BaB2S4 (space group P21/c) (absolute temperature 300 K) was studied in DFT-r2SCAN, where its wavenumber below which modes carry 50% of the heat in a polycrystal with 100 nm grains equals 56 cm⁻¹ and its wavenumber below which modes carry 90% of the heat in a polycrystal with 100 nm grains equals 307 cm⁻¹. Li3BP2O8 (space group P-1) (absolute temperature 600 K) was studied in DFT-r2SCAN, where its wavenumber below which modes carry 50% of the heat in a polycrystal with 100 nm grains equals 80 cm⁻¹ and its wavenumber below which modes carry 90% of the heat in a polycrystal with 100 nm grains equals 712 cm⁻¹. Cs3Fe2S4 (space group Pnma) (at 300 K) was studied in r2SCAN+rVV10, where its wavenumber below which modes carry 50% of the heat in a polycrystal with 100 nm grains equals 46 cm⁻¹ and its wavenumber below which modes carry 90% of the heat in a polycrystal with 100 nm grains equals 167 cm⁻¹. Within DFT-r2SCAN, CuGa2AsSe2 (space group I-4m2) (absolute temperature 300 K) is found to have a wavenumber below which modes carry 50% of the heat in a polycrystal with 100 nm grains of 65 cm⁻¹ and a wavenumber below which modes carry 90% of the heat in a polycrystal with 100 nm grains of 113 cm⁻¹. Within DFT-r2SCAN, the magnesium zinc oxide MgZn2O3 (space group Cc) (absolute temperature 600 K) is found to have a wavenumber below which modes carry 50% of the heat in a polycrystal with 100 nm grains of 83 cm⁻¹ and a wavenumber below which modes carry 90% of the heat in a polycrystal with 100 nm grains of 168 cm⁻¹. Within r2SCAN+rVV10, Sr2ZnSbN (space group P21/m) (at 300 K) is found to have a wavenumber below which modes carry 50% of the heat in a polycrystal with 100 nm grains of 61 cm⁻¹ and a wavenumber below which modes carry 90% of the heat in a polycrystal with 100 nm grains of 112 cm⁻¹. Within DFT-r2SCAN, the gold gallium oxide AuGaO2 (space group P63/mmc) (absolute temperature 300 K) is found to have a wavenumber below which modes carry 50% of the heat in a polycrystal with 100 nm grains of 101 cm⁻¹ and a wavenumber below which modes carry 90% of the heat in a polycrystal with 100 nm grains of 253 cm⁻¹. Cd2SeS (space group P3m1) (absolute temperature 300 K) was studied in r2SCAN+rVV10, where its wavenumber below which modes carry 50% of the heat in a polycrystal with 100 nm grains equals 41 cm⁻¹ and its wavenumber below which modes carry 90% of the heat in a polycrystal with 100 nm grains equals 103 cm⁻¹. Cu2MgSiS4 (space group I-42m) (absolute temperature 300 K) was studied in DFT-r2SCAN, where its wavenumber below which modes carry 50% of the heat in a polycrystal with 100 nm grains equals 56 cm⁻¹ and its wavenumber below which modes carry 90% of the heat in a polycrystal with 100 nm grains equals 159 cm⁻¹. the indium gallium aluminum oxide InGaAl2O6 (space group C2/c) (absolute temperature 300 K) was studied in DFT-r2SCAN, where its wavenumber below which modes carry 50% of the heat in a polycrystal with 100 nm grains equals 90 cm⁻¹ and its wavenumber below which modes carry 90% of the heat in a polycrystal with 100 nm grains equals 343 cm⁻¹. Within r2SCAN+rVV10, the cesium palladium antimonide Cs2PdSb2 (space group Cmcm) (absolute temperature 300 K) is found to have a wavenumber below which modes carry 50% of the heat in a polycrystal with 100 nm grains of 27 cm⁻¹ and a wavenumber below which modes carry 90% of the heat in a polycrystal with 100 nm grains of 174 cm⁻¹. MgMnSe2 (space group P-4m2) (at 300 K) was studied in r2SCAN+rVV10, where its wavenumber below which modes carry 50% of the heat in a polycrystal with 100 nm grains equals 56 cm⁻¹ and its wavenumber below which modes carry 90% of the heat in a polycrystal with 100 nm grains equals 112 cm⁻¹.